Calculated properties

- wurtzite CdS (P63mc) with Br on 6.25% of the S sites (1.2×10²¹ cm⁻³), periodic array of neutral dopants, at the undoped r2SCAN+rVV10 lattice, no spin-orbit coupling: HSE06 on r2SCAN geometries (remark: not checked against measurements) shift of the valence band edge on doping (aligned at the host's cores) -0.048 eV, spectral weight kept by the valence band edge 87 %, share of the valence band edge on Br 0.5 %, shift of the conduction band edge on doping (aligned at the host's cores) -0.223 eV, spectral weight kept by the conduction band edge 99 %, share of the conduction band edge on Br 1.9 %
- crystalline InAlP2 (P-4m2) with 6.8×10²⁰ cm⁻³ of Be impurities at 6.25% Al-site occupancy, non-SOC calculation, ordered alloy host at its undoped r2SCAN lattice constants, periodic neutral impurity array: r2SCAN meta-GGA (remark: not checked against measurements) shift of the valence band edge on doping (aligned at the host's cores) 0.076 eV, spectral weight kept by the valence band edge 99 %, share of the valence band edge on Be 0.4 %, shift of the conduction band edge on doping (aligned at the host's cores) 0.066 eV, spectral weight kept by the conduction band edge 100 %, share of the conduction band edge on Be 0.5 %
- hexagonal SiC (4H, P6₃mc) containing 3.8×10²⁰ Te atoms/cm³ in place of 0.781% of the C atoms, q = 0 dopants repeated periodically, hexagonal site bonded to 4 Si, r2SCAN lattice constants of the undoped host, Cₛ site symmetry, spin-orbit omitted: TASK on r2SCAN geometries (remark: not checked against measurements; another form is close in energy, and other methods may prefer it) shift of the valence band edge on doping (aligned at the host's cores) -0.034 eV, spectral weight kept by the valence band edge 82 %, share of the valence band edge on Te 4.4 %, shift of the conduction band edge on doping (aligned at the host's cores) -0.021 eV, spectral weight kept by the conduction band edge 83 %, share of the conduction band edge on Te 1.4 %
- Si3Ge (P-4m2) with S on 2.08% of the Si sites (7.5×10²⁰ cm⁻³), ordered alloy, periodic array of neutral dopants, site beside 2 Si and 2 Ge, at the undoped r2SCAN lattice, site symmetry mm2, no spin-orbit coupling: HSE06 on r2SCAN geometries (remark: not checked against measurements; another form is close in energy, and other methods may prefer it; its carriers are neither clearly free nor bound) shift of the valence band edge on doping (aligned at the host's cores) -0.102 eV, spectral weight kept by the valence band edge 95 %, share of the valence band edge on S 1.8 %, shift of the conduction band edge on doping (aligned at the host's cores) -0.073 eV, spectral weight kept by the conduction band edge 95 %, share of the conduction band edge on S 2.6 %